When a (1 1 0)-oriented surface of palladium telluride (Pd3Te2) [#63] (7.4 Å film) is calculated with HSE06, the electronic density of states near the Fermi level (within about 0.2 eV) is 0.302 states/eV per atom.

We ran revTPSS on tin germanide (SnGe) [#2] and found that its electronic density of states near the Fermi level (within about 0.4 eV) is 0.074 states/eV per atom.

When a neutral Os vacancy in Li4OsH6 [R-3c] (44-atom cell) is calculated with MGGAC, the M_tot per cell is 2 μ_B and the largest single-site spin moment (m_max) is 0.728 μ_B.

We ran r²SCAN on a (1 0 0)-oriented surface of Hf-In compound Hf5In2 [#12] (6.3 Å film) and found that its surface formation energy is 1.83 J m-2.

When Mn incorporated on the Ge sublattice (Mn_Ge) in palladium nickel germanide (PdNiGe) [#129] (1 in 8) is calculated with PBEsol, the electronic density of states near the Fermi level (within about 0.4 eV) is 0.297 states/eV per atom, the spin polarisation in the vicinity of the Fermi level is 17.20 %, the M_tot per cell is 4.821 μ_B and the largest single-site spin moment (m_max) is 3.794 μ_B.

When strontium iridium rhodium oxide (Sr2IrRhO8) [#5] is calculated with PBEsol, the cell volume per atom is 14.6 Å^3/atom.

When copper gold silicide (CuAu23Si4) [#139] is calculated with PBEsol, the electronic density of states near the Fermi level (within about 0.4 eV) is 0.313 states/eV per atom.

We ran PBEsol on La2MnPt9 [P4/mmm] and found that its electronic density of states near the Fermi level (within about 0.4 eV) is 0.703 states/eV per atom, its spin polarisation in the vicinity of the Fermi level is 12.57 % and its largest single-site spin moment (m_max) is 3.807 μ_B.

When a neutral As antisite on the P site (As_P) (site 4 of 5) in In6GaP5As2 [#8] (42-atom cell, from the pure elements) is calculated with r²SCAN+D3(BJ), the E_f is 0.08 eV.

We ran PBEsol+DMFT on a neutral Nb vacancy (site 2 of 2) in Ca2Nb3O8 [C2/m] (26-atom cell) and found that its largest paramagnetic-state d-shell local moment at long times is 0.243 μ_B and its instantaneous d-shell moment (maximum over sites) is 1.409 μ_B.

We ran r²SCAN+D3(BJ) on indium iron selenide (In7FeSe8) [#8] (far pair) (remark: doubtful) and found that its E(pair) − E(isolated defects) is -0.014 eV.

When a neutral Sb vacancy (site 1 of 4) in In2Al5Sb7 [Imm2] (28-atom cell) is calculated with PBEsol (remark: doubtful), the M_tot per cell is 0.271 μ_B and the largest single-site spin moment (m_max) is 0.033 μ_B.

When a neutral N monovacancy (V_N) (site 8 of 8) in indium gallium aluminum nitride (In2GaAl5N8) [#8] (32-atom cell) is calculated with r²SCAN+rVV10 (remark: doubtful: the moment doesn't fit the electron count, so bands are partly filled on this k-mesh), the M_tot per cell is 0.556 μ_B and the largest single-site spin moment (m_max) is 0.050 μ_B.

We ran HSE06 on a neutral O monovacancy (V_O) (2-fold site) in potassium uranium oxide (K2UO4) [#139] (35-atom cell, from the pure elements) (remark: doubtful: it includes the strain energy of another functional's geometry) and found that its E_f is 4.59 eV.

When the (100) surface of Pd4Sn [Fdd2] (4.8 Å film) is calculated with r²SCAN, the ⟨dNN⟩ is 2.716 Å, the film thickness measured between the outermost atomic centers is 2.397 Å and the separation of the closest pair of atoms is 2.714 Å.

When anti-B-sesquioxide-type Mg3N2(0 0 1) [#12] (10.6 Å film) is calculated with LDA (remark: doubtful: it includes the strain energy of another functional's geometry), the surface formation energy is 2.43 J m-2.